Calculations on O vacancy with added N near the amorphous SiO₂/amorphous InGaZnO₄ interface (model 2) (3.2 Å deep in a-InGaZnO₄, measured from interface 1) with HISS (remark: one site in one model; shallow levels aren't counted) yield a stable charge with the Fermi level at the VBM of amorphous InGaZnO4 of 1 e and a stable charge with the Fermi level at the CBM of amorphous InGaZnO4 of -1 e.